DFT results

We ran HSE06-D3(BJ) on r2SCAN+rVV10 geometries on a bilayer of α-In2Se3-type Al2Se3 (fourfold side down) on α-In2Se3-type Al2Se3 (fourfold side up) in AcBbA AcCbA stacking (sites lettered from the bottom, anions in capitals) (remark: not checked against measurements; sensitive to the layer spacing, which this method didn't relax) and found that its energy relative to AcBbA BaAcB stacking is 99.19 meV per unit cell.